First-principles data

When layered hexagonal phase of AlN with zirconium on 6.25% of the cation sites and a compensating cation-vacancy concentration of 2.08% of those sites, constrained to stay flat (film constrained in plane to the (0001) net of the wurtzite phase, equibiaxial strain -1%, alloy modeled by one Al44Zr3N48 SQS) is calculated with DFT (LDA) (remark: not checked against measurements), the relative energy with respect to the wurtzite film is 365.8 meV per formula unit.
When interstitial oxygen in low-density amorphous InGaZnO4 (4.75 g/cm³) (charge -1, with O bonded to Ga at 2.02 Å, Zn at 2.07 Å, Zn at 2.09 Å, In at 2.35 Å) is calculated with DFT-r2SCAN (remark: a learned potential made the glass), the Bader charge on that O atom is -1.10 e.
When a surface O atom (bonded to 2 Ga, and to Ga of the adsorbate; 1.7 Å below the adsorbate-free surface's top heavy atom; one of 2 alike) beside the adsorbed product of the step O-H* + O-GaEt2* → (O)2GaEt* + C2H6 (earlier: GaEt3 binds at O-H and loses Et as C2H6) on hydroxyl-covered β-Ga2O3(010) slab with 5.8 terminal and 5.8 bridging OH per nm² of surface (surface concentration Γ = 0.73 nm⁻²) is calculated with r²SCAN on r²SCAN+rVV10 geometries (remark: the product may have lower forms), the ground-state partial charge on O from Bader analysis is -1.28 e and the Bader charge on core-ionised O, counting the hole's positive charge is -0.78 e.
When a ferroelectric Pca2_1 Hf0.5Zr0.5O2(001) film sandwiched between Ti-terminated TiN(111) electrodes under short-circuit conditions (8 cation planes thick, ordered alloy, rock-salt TiN strained to fit the film, single domain, polarization counted from cubic fluorite, with Ga in place of all the outermost cations and 1/2 O removed for each outermost cation at its top interface, polarized away from the top interface) is calculated with r²SCAN+rVV10 (remark: not checked against measurements; an interface reacted; the film became distorted at an interface), the out-of-plane polarization at the film center normalized to the bulk value is 66 %.
When Be on Si's site next to N on C's site in 4H-SiC (P63mc) (4H polytype, charge 0, spin 1/2, on the hexagonal site of C and the hexagonal site of Si, about Cs symmetry) is calculated with DD-PBE0 on HSE06 geometries, the total beryllium spin population is 0.06 electrons, the total carbon spin population is 0.88 electrons, the total nitrogen spin population is 0.01 electrons and the total silicon spin population is 0.05 electrons.
When Zr_{Hf}-O_{i} in orthorhombic hafnium oxide (Pca2_1) (charge -1, spin 1/2, about C1 symmetry, nucleus: Hf with 8 O at 2.06 to 2.48 Å, 2.1 Å from the atom with the most spin) is calculated with DFT-HSE06 (remark: this charge is never the stable one; the electron may be partly the host's own; the isotropic part lacks core polarization), the A_iso(¹⁷⁷Hf) is -25.3 MHz and the ¹⁷⁷Hf anisotropic hyperfine parameter b (A∥ = a + 2b) is 0.90 MHz.
When the band of the O-H stretch of OH bonded to Zr (the 2nd highest in wavenumber of 3 such; one mode per cell) at the reacting site before the step Zr-O-H* + Hf(NMe2)4 → Zr-O-Hf(NMe2)3* + HNMe2 (earlier: ZrCl4 binds at O-H and loses Cl as HCl, then H2O replaces the grafted group's Cl with OH, releasing HCl (three times)) on α-cristobalite SiO2(101) with 4.9 single silanols per nm² (1.6 nm² cell) is calculated with DFT-PBEsol, the average length of the stretching bonds is 0.970 Å.
When N(CH3)2 ligand loss, Mo((CH3)3CN)2(N(CH3)2)2(ads) → Mo((CH3)3CN)2(N(CH3)2)(ads) + N(CH3)2(ads), on Mo(110) with 14.3 Al atoms/nm² preadsorbed (supercell area of 1.75 nm²) is calculated with harmonic transition-state theory on rev-vdW-DF2 (remark: this method missed its lab check on clean surfaces' barriers; may be too fast, as any rise to the separated fragments isn't counted), the log10 of the forward rate constant in s⁻¹ at 200 °C is 10.7, the log10 of the forward rate constant in s⁻¹ at 300 °C is 11.1, the log10 of the forward rate constant in s⁻¹ at 400 °C is 11.3 and the log10 of the reaction probability per gas-surface collision at 300 °C is 0.0.
When O_{As} in cubic Al4Sb3As (P-43m) (atomically ordered alloy) is calculated with r²SCAN+rVV10, the shortest O–Al bond length, q = -1 is 1.85 Å and the O dopant offset from the lattice site at q = -1 is 0.89 Å.
When cubic cadmium selenide (F-43m) (tensile loading in the [100] direction, uniaxial stress state) is calculated with DFT-r2SCAN (remark: past the first instability in r2SCAN), the effective elastic modulus of the slowest sound wave at tensile strain ε = 27.5% is -0.5 GPa, the effective elastic modulus of the slowest sound wave at tensile strain ε = 30% is -0.9 GPa, the effective elastic modulus of the slowest sound wave at tensile strain ε = 32.5% is -1.2 GPa, the effective elastic modulus of the slowest sound wave at tensile strain ε = 35% is -1.4 GPa, the effective elastic modulus of the slowest sound wave at tensile strain ε = 37.5% is -3.2 GPa and the effective elastic modulus of the slowest sound wave at tensile strain ε = 42.5% is -9.8 GPa.
When the oxygen vacancy with an added hydrogen atom near the interface of Al2SiO5 deposited on GaN(0001) (Al2SiO5/GaN interface #1 (Ga-polar, (0001)), 0.8 Å on the amorphous Al2SiO5 side) is calculated with TASK (remark: one site in one model; shallow levels aren't counted; the passivant doesn't stay bonded at the defect), the equilibrium charge state with E_F = E_VBM of GaN is 3 e and the most stable defect charge when the Fermi energy is at the bottom of the GaN conduction band is 1 e.
We ran r²SCAN+rVV10 on the reaction Ta-O + HBr → Ta-Br + H-O of one molecule with one Ta-O bond in amorphous Ta2O5 (at one 1.9 Å bond picked for a low transition state and for a low product, with the attacked Ta bonded to 5 O, and the leaving O to 2 Ta at an angle of 147° to the bond) (remark: a learned potential made the glass; other bonds change too; the attacked bond doesn't fully break) and found that its ΔE_ZPE for the reaction (starting from the free gas and the empty glass) is 0.16 eV.
When C on Al's site next to Cl on O's site in alpha-Al2O3 (R-3c) (charge +1, C1 symmetry, local vibrational mode: the 2nd highest of 3) is calculated with HSE06 at r²SCAN's lattice (remark: its lab check passed, but had no case like this), the harmonic frequency ω is 1072 cm⁻¹.
We ran RPBE//rev-vdW-DF2 on AlCpCl2 adsorbed on Al/Ru-terminated RuAl(110) (remark: the same calculation in rev-vdW-DF2 missed its lab check on binding energies; an adsorbate's ring lies on the surface, and has nearly left its metal) and found that its free energy of adsorption with harmonic vibrational contributions at 200 °C and 10 Pa is -0.07 eV, its free energy of adsorption with harmonic vibrational contributions at 300 °C and 10 Pa is 0.23 eV and its free energy of adsorption with harmonic vibrational contributions at 400 °C and 10 Pa is 0.53 eV.
When a Ga atom (bonded to 4 O; 3.39 Å from the defect) at an O vacancy (charge 0; the missing O was bonded to 2 Ga and 1 Zn; nearest metals Zn at 1.4 Å, Ga at 1.7 Å, Ga at 3.0 Å, Ga at 3.1 Å and Ga at 3.4 Å) in amorphous Ga-Zn oxide (Ga:Zn = 1:1) is calculated with DFT-r2SCAN (remark: not checked against measurements; a learned potential made the glass; with the core hole its sign may differ), the initial-state Ga 1s binding energy relative to the average for gallium in the defect-free film is -0.33 eV and the initial-state contribution to the Ga 1s binding energy shift, referenced to the same atom with no defect present is 0.08 eV.
When V_O+F near the SiO2/4H-SiC polar-face interfaces (2.6 Å into the amorphous SiO2 from interface 1, the Si face (0001) of 4H-SiC against SiO2) is calculated with TASK (remark: one site in one model; shallow levels aren't counted; the passivant doesn't stay bonded at the defect; a nearby site is lower; a lower state of another sort isn't counted), the lowest-formation-energy charge state with the Fermi level at the valence band edge of 4H-SiC is 1 e and the most stable charge state when E_F lies at the CBM of 4H-SiC is -1 e.
When Ru_{Ti} in rutile (titanium dioxide) (charge +2, spin 1, about C2 symmetry, nucleus: Ti with 6 O at 1.83 to 2.12 Å, 3.04 Å from the atom with the most spin, mean of 2 alike) is calculated with PBEsol on HSE06 geometries (remark: not checked against measurements), the C_Q(⁴⁷Ti) is -14.1 MHz.
We ran DFT-HSE06 on Fe_{Si} in zinc-blende SiGe (F-43m) (ordered phase of the alloy, minimum-energy defect configuration at each q) (remark: not checked against measurements) and found that its V_rel (q = -1, E_F = VBM) is 4.0 Å3, its relaxation volume of the defect with charge -1, electron chemical potential at the CBM is 6.8 Å3, its biaxial strain coefficient of the formation energy ((001) plane, tensile strain positive) in charge state -1, Fermi energy at the valence-band maximum is -27 meV/% and its dE_f/dε (uniaxial stress ∥ [110], tensile ε > 0, q = -1, E_F = E_VBM) is -13 meV/%.
When the aqueous cleavage of the Si-O bond of Si(OSiH3)2(O⁻)-OSiH3 (a cluster model of SiO2 in an alkali) by HF with H3O⁺ (microsolvated by 3 additional H2O, c(preassociated etchant) = 1 mol/L, associative path) is calculated with PBE0-D3(BJ)/SMD//B3LYP-D4 (remark: this method missed its lab check; in ωB97M-V/SMD it lies below a neighboring minimum, so is no barrier from that side), the relative Gibbs energy of TS2 (hydrogen transfer, 25 °C, separated reactants as zero) is -44.1 kJ mol⁻¹ and the Gibbs free energy of TS3 (Si-O bond cleavage) relative to the separated reactants at 25 °C is -37.6 kJ mol⁻¹.
We ran optB88-vdW//rev-vdW-DF2 on the reaction Zr(cyclo[C(CH2)CHCHCHCH])(CH3O)(MeCp)(CH3)* → Zr(CH3O)(MeCp)(CH3)* + cyclo[C(CH2)CHCHCHCH]* on Si-terminated ZrSi2(021) (axes c < a < b) (remark: this method puts whole depositions too far uphill) and found that its surface reaction energy ΔE, each adsorbate in its own cell is -0.89 eV.
When Al_{Zr}-Sc_{Hf} in HZO (Pc) (polar orthorhombic phase, Hf and Zr in alternate (001) planes, charge -1, spin 1/2, about C1 symmetry, nucleus: Al with 6 O at 1.92 to 2.00 Å, part of the defect, 1.94 Å from the atom with the most spin) is calculated with PBEsol on HSE06 geometries (remark: this charge is never the stable one), the ²⁷Al C_Q is 3.12 MHz and the spin-up minus spin-down electron count in the atom's Voronoi cell is -0.007 electrons.
We ran transition-state theory with Eckart tunneling on ωB97M-V//ωB97X-D3(BJ) on Rh(Me-amd)(CO)2(g) + O(g) → Rh(CH3NC(CH3)NCH2)(CO)2(g) + OH(g) (Me-amd: N,N'-dimethylacetamidinate) (remark: not checked against measurements; in ωB97M-V at 300 °C it's limited by collisions, so only an upper bound; overstated, as the saddle lies below the reactants; the pair may be trapped as a complex) and found that its log10 of the bimolecular rate constant in cm³/(molecule·s) at 100 °C (high-pressure limit) is -9.2, its log10 of the bimolecular rate constant in cm³/(molecule·s) at 200 °C (high-pressure limit) is -9.2, its log10 of the bimolecular rate constant in cm³/(molecule·s) at 300 °C (high-pressure limit) is -9.4 and its log10 of the bimolecular rate constant in cm³/(molecule·s) at 400 °C (high-pressure limit) is -9.7.
We ran r²SCAN+rVV10 on a 4-atom Al cluster on TiN(111) capped by 1 ML F occupying the N sites of the following layer (energetically best mounded or standing shape) (remark: an idealized termination) and found that its d_min(Al-Al) in the cluster is 2.51 Å, its shortest bond length to surface F is 1.88 Å, its Q_Bader of the cluster is 0.52 e, its μ_spin(cluster), Hirshfeld is 0.4 Bohr magnetons and its cluster adhesion energy referenced to the unrelaxed gas-phase cluster in its supported shape (positive means bound) is 0.52 eV.
We ran r²SCAN+rVV10 on the band of the twist of GeH2 bonded to two Ge (one mode per cell) at the reacting site after the step Ge2H6(g) → Ge2H5* + H* (at the two atoms of one dimer (bare Ge and bare Ge)) on otherwise H-terminated Si(001)-2×1 (2.4 nm² surface cell) (remark: the product may have lower forms) and found that its relative contribution of the named vibration to the band is 69 %.
We ran DFT-r2SCAN on an O atom (bonded to 3 In and 1 Zn; 2.92 Å from the defect) at an O vacancy with one H 2.8 Å away (charge -1; as H on metal; the missing O was bonded to 2 In and 1 Zn; the metals nearest to the vacant site are In at 1.8 Å, Zn at 1.9 Å, In at 2.5 Å, Zn at 2.7 Å and In at 3.6 Å) in amorphous In-Zn oxide (In:Zn = 5:1) (remark: not checked against measurements; a learned potential made the glass; it may ionize in a larger cell; metals trap two of the electrons, and in HSE06 such forms are almost never as stable as charge +1; without the cell's charged background, about 0.2 eV higher per unit of positive charge; with the core hole its sign may differ) and found that its initial-state O 1s binding energy relative to the average for oxygen in the defect-free film is 0.32 eV and its initial-state contribution to the O 1s binding energy shift, referenced to the same atom with no defect present is -0.28 eV.
When gaseous MoCl3(NMe2) (name: trichloro(dimethylamido)molybdenum) is calculated with binary-encounter-Bethe (BEB) theory on G0W0 levels//ωB97X-D3(BJ) (remark: not checked against measurements), the rate coefficient for ionization by electron impact (Maxwell–Boltzmann distribution, k_BT_e = 2 eV) is 6.9e-16 m³/s, the rate coefficient for ionization by electron impact (Maxwell–Boltzmann distribution, k_BT_e = 3 eV) is 5.4e-15 m³/s, the rate coefficient for ionization by electron impact (Maxwell–Boltzmann distribution, k_BT_e = 5 eV) is 3.4e-14 m³/s and the rate coefficient for ionization by electron impact (Maxwell–Boltzmann distribution, k_BT_e = 10 eV) is 1.7e-13 m³/s.
When the gas-phase dissociative ionization e⁻ + Si(NH2)(NMe2)2 → Si(NH2)(NMe2) + NMe2⁺ (rearranged) + 2 e⁻ is calculated with ωB97M-V//ωB97X-D3(BJ) (remark: not checked against measurements), the 0 K thermochemical limit for the reaction is 7.47 eV.
We ran r²SCAN+rVV10 on Y-doped monoclinic HfO2 (P21/c) with Y on 12.5% of cation sites and charge-compensating vacancies on 3.12% of O sites (in-plane lattice fixed to the polar phase's (111) plane at +2% biaxial strain, most stable orientation of this phase, one Hf28Y4O62 special quasirandom structure) (remark: not checked against measurements) and found that its energy relative to the polar orthorhombic Pca2_1 film is 11.8 meV per formula unit.
When vacancy-mediated migration of niobium in orthorhombic iridium monosilicide (Pnma) (Ir-site species + V_Ir pair, cell setting with b < a < c) is calculated with PBEsol on r²SCAN geometries (remark: not checked against measurements), the E_b(solute–vacancy), with E_b > 0 for attraction is 0.21 eV.
We ran LAK on r²SCAN geometries on a Zn atom (bonded to 4 O; 3.86 Å from the defect) at an O vacancy (charge 0; the missing O was bonded to 3 Zn; nearest metals Zn at 1.5 Å, Zn at 1.7 Å, Zn at 1.7 Å, Zn at 2.9 Å and Zn at 3.2 Å) in amorphous In-Zn oxide (In:Zn = 1:2) (remark: such values missed their lab check; a learned potential made the glass) and found that its C_Q(⁶⁷Zn) is 15.9 MHz.
When tetragonal pentamolybdenum trisilicide (I4/mcm) (W5Si3-type crystal, [001] tensile test, cell otherwise free to relax) is calculated with DFT-r2SCAN (remark: past the first instability in r2SCAN), the interatomic distance for the most elongated Mo–Mo neighbor pair under 40% tensile strain is 3.426 Å, the interatomic distance for the most elongated Mo–Mo neighbor pair under 42.5% tensile strain is 3.487 Å and the interatomic distance for the most elongated Mo–Mo neighbor pair under 45% tensile strain is 3.548 Å.
We ran HSE06 on r²SCAN geometries on silicon-doped rutile GeO2 (P42/mnm), 4.17% Ge-site substitution, 1.5×10²¹ cm⁻³ (neutral dopants on a regular lattice, r2SCAN cell of the dopant-free crystal, SOC off) (remark: not checked against measurements) and found that its number of itinerant carriers in the host bands per dopant is 0.00, its theoretical undoped band-gap energy E_g0 is 3.720 eV and its theoretical lowest unoccupied minus highest occupied band energy in the doped supercell over the k-point set is 3.717 eV.